BaSrTiSnO6 [F-43m] (-3% biaxial strain in the (001) plane) was studied in LDA, where its mass per unit volume equals 6.718 g/cm^3, its ⟨d$_{NN}$⟩ equals 2.078 angstrom, its distance from barium to the closest atom in its first coordination shell equals 2.726 angstrom, its distance from Ba to its farthest first-shell neighbor equals 2.798 angstrom and its strain perpendicular to the (001) plane equals 2.074 %.
As measured, MgO (periclase, Fm-3m) has a density of 3.6 g/cm³ (specific gravity). B4 magnesium oxide was studied in PBEsol, where its mass per unit volume equals 2.828 g/cm^3, its ⟨d$_{NN}$⟩ equals 1.974 angstrom, its length of lattice vector a equals 3.301 angstrom, its c lattice constant equals 5.015 angstrom and its min. NN distance for Mg equals 1.974 angstrom.
Within r2SCAN, CaZn2 [P6/mmm] is found to have a mass per unit volume of 4.387 g/cm^3, a ⟨d$_{NN}$⟩ of 2.770 angstrom, a length of lattice vector a of 4.437 angstrom, a c lattice constant of 3.793 angstrom and a mean distance between the zinc site and the 10 closest atoms of 3.060 angstrom.
In experiments on BP (cubic, F-43m), the density is 2.97 g/cm³ (theoretical density). Within PBE, rock-salt boron phosphide is found to have a mass per unit volume of 3.443 g/cm^3, a ⟨d$_{NN}$⟩ of 2.160 angstrom, a length of lattice vector a of 4.320 angstrom and a min. NN distance for B of 2.160 angstrom.
Mg$_{2}$Cd$_{3}$O$_{5}$ [R3m] was studied in PBEsol, where its mass per unit volume equals 5.353 g/cm^3, its ⟨d$_{NN}$⟩ equals 2.059 angstrom, its length of lattice vector a equals 3.412 angstrom, its c lattice constant equals 42.99 angstrom and its mean distance between the cadmium site and the 4 closest atoms equals 2.177 angstrom.
Within PBEsol, magnesium molybdate [I4$_{1}$/amd] is found to have a mass per unit volume of 4.095 g/cm^3, a ⟨d$_{NN}$⟩ of 1.813 angstrom, a length of lattice vector a of 6.731 angstrom, a c lattice constant of 6.598 angstrom and a mean distance between the molybdenum site and the 4 closest atoms of 1.768 angstrom.
Within PBEsol, HfSn$_{2}$O$_{6}$ [P-3m1] is found to have a mass per unit volume of 8.700 g/cm^3, a ⟨d$_{NN}$⟩ of 2.175 angstrom, a length of lattice vector a of 3.527 angstrom, a c lattice constant of 9.069 angstrom and a mean distance between the tin site and the 8 closest atoms of 2.202 angstrom.
Sn$_{2}$SSe$_{3}$ [P3m1] was studied in PBE+D3(BJ), where its mass per unit volume equals 5.909 g/cm^3, its ⟨d$_{NN}$⟩ equals 2.757 angstrom, its length of lattice vector a equals 3.778 angstrom, its c lattice constant equals 11.52 angstrom and its mean distance between the tin site and the 6 closest atoms equals 2.773 angstrom.
Within PBEsol, PbNbO$_{3}$ [Pm-3m] (-3.6% equibiaxial strain in (001)) is found to have a mass per unit volume of 9.178 g/cm^3, a ⟨d$_{NN}$⟩ of 2.134 angstrom, a distance from oxygen to the closest atom in its first coordination shell of 1.947 angstrom, a distance from O to its farthest first-shell neighbor of 2.077 angstrom and a strain perpendicular to the (001) plane of 2.868 %.
Within r2SCAN, Ag$_{3}$ScF$_{2}$Cl$_{4}$ [I4/mmm] is found to have a mass per unit volume of 3.240 g/cm^3, a ⟨d$_{NN}$⟩ of 2.325 angstrom, a length of lattice vector a of 8.345 angstrom, a c lattice constant of 8.072 angstrom and an average distance from the Ag site to its first coordination shell of 2.503 angstrom.
Within rev-vdW-DF2, ReSnS$_{2}$Se$_{2}$ [P3m1] is found to have a mass per unit volume of 6.794 g/cm^3, a ⟨d$_{NN}$⟩ of 2.560 angstrom, a length of lattice vector a of 3.502 angstrom, a c lattice constant of 12.13 angstrom and a mean distance between the rhenium site and the 6 closest atoms of 2.500 angstrom.
Ta2NbSi6 [C222] was studied in r2SCAN, where its mass per unit volume equals 7.950 g/cm^3, its ⟨d$_{NN}$⟩ equals 2.568 angstrom, its length of lattice vector a equals 4.786 angstrom, its cell parameter along the b axis equals 8.290 angstrom, its c lattice constant equals 6.563 angstrom and its mean distance between the niobium site and the 10 closest atoms equals 2.699 angstrom.
When ZrSiO4 (α, I41/amd) is measured, the density is 4.7 g/cm³. zirconium silicate [Pmma] was studied in r2SCAN, where its mass per unit volume equals 2.203 g/cm^3, its ⟨d$_{NN}$⟩ equals 1.723 angstrom, its length of lattice vector a equals 5.532 angstrom, its cell parameter along the b axis equals 5.940 angstrom, its c lattice constant equals 8.409 angstrom and its mean distance between the zirconium site and the 4 closest atoms equals 1.945 angstrom.
When FeTaTe4 (α, C2/m) is measured, the density is 8.427 g/cm³ (single crystal, 85 K, single-crystal X-ray diffraction). Within rev-vdW-DF2, FeTaTe4 [P2/m] is found to have a mass per unit volume of 8.050 g/cm^3, a ⟨d$_{NN}$⟩ of 2.648 angstrom, a length of lattice vector a of 6.216 angstrom, a cell parameter along the b axis of 3.679 angstrom, a c lattice constant of 6.739 angstrom and a lattice angle β of the conventional cell of 90.52 degrees.
Within PBE, Al$_{3}$Ga$_{4}$As$_{7}$ [R3m] is found to have a mass per unit volume of 4.433 g/cm^3, a ⟨d$_{NN}$⟩ of 2.484 angstrom, a length of lattice vector a of 4.063 angstrom, a c lattice constant of 69.53 angstrom and a mean distance between the aluminum site and the 4 closest atoms of 2.482 angstrom.
In experiments on GeS (amorphous), the density is 3.31 g/cm³ (freshly precipitated powder). Within rev-vdW-DF2, cubic germanium monosulfide [Fm-3m] is found to have a mass per unit volume of 4.395 g/cm^3, a ⟨d$_{NN}$⟩ of 2.704 angstrom, a length of lattice vector a of 5.409 angstrom and a min. NN distance for Ge of 2.704 angstrom.
In experiments on LiInTe2 (tetragonal, I-42d), the density is 4.87 g/cm³. Within PBE, LiInTe2 [P-4m2] is found to have a mass per unit volume of 4.638 g/cm^3, a ⟨d$_{NN}$⟩ of 2.776 angstrom, a length of lattice vector a of 4.539 angstrom, a c lattice constant of 6.552 angstrom and a mean distance between the lithium site and the 4 closest atoms of 2.752 angstrom.
Li$_{2}$AgAl [Fm-3m] was studied in LDA, where its mass per unit volume equals 4.393 g/cm^3, its ⟨d$_{NN}$⟩ equals 2.633 angstrom, its length of lattice vector a equals 6.081 angstrom and its mean distance between the aluminum site and the 8 closest atoms equals 2.633 angstrom.
PTaO$_{4}$ [Cmmm] was studied in PBE, where its mass per unit volume equals 6.683 g/cm^3, its ⟨d$_{NN}$⟩ equals 2.007 angstrom, its length of lattice vector a equals 6.606 angstrom, its cell parameter along the b axis equals 6.790 angstrom, its c lattice constant equals 3.057 angstrom and its mean distance between the phosphorus site and the 6 closest atoms equals 2.030 angstrom.
InBNSb [P-6m2] was studied in PBE+D3(BJ), where its mass per unit volume equals 5.660 g/cm^3, its ⟨d$_{NN}$⟩ equals 2.112 angstrom, its length of lattice vector a equals 3.657 angstrom, its c lattice constant equals 6.620 angstrom and its mean distance between the indium site and the 3 closest atoms equals 2.112 angstrom.
ordered MgIn0.5Ga0.5AlO4 [Pm] was studied in PBE, where its mass per unit volume equals 4.491 g/cm^3, its ⟨d$_{NN}$⟩ equals 1.942 angstrom, its length of lattice vector a equals 5.615 angstrom, its cell parameter along the b axis equals 3.239 angstrom, its c lattice constant equals 8.637 angstrom and its lattice angle β of the conventional cell equals 102.3 degrees.
Fe$_{5}$TiO$_{8}$ [R-3m] was studied in PBE (remark: not the ground state), where its mass per unit volume equals 4.876 g/cm^3, its ⟨d$_{NN}$⟩ equals 1.975 angstrom, its length of lattice vector a equals 6.006 angstrom, its c lattice constant equals 14.88 angstrom and its mean distance between the titanium site and the 6 closest atoms equals 2.002 angstrom.
Measurements on GaN (F-43m) find a density of 6.08 g/cm³ (zincblende) and a = 4.52 Å (3C, 298 K). Within PBE, beta-gallium nitride is found to have a mass per unit volume of 5.907 g/cm^3, a ⟨d$_{NN}$⟩ of 1.970 angstrom, a length of lattice vector a of 4.549 angstrom and a min. NN distance for Ga of 1.970 angstrom.
Within PBE, calcium nitride hydride [P-3m1] is found to have a mass per unit volume of 2.410 g/cm^3, a ⟨d$_{NN}$⟩ of 2.473 angstrom, a length of lattice vector a of 3.504 angstrom, a c lattice constant of 6.166 angstrom and a mean distance between the hydrogen site and the 6 closest atoms of 2.710 angstrom.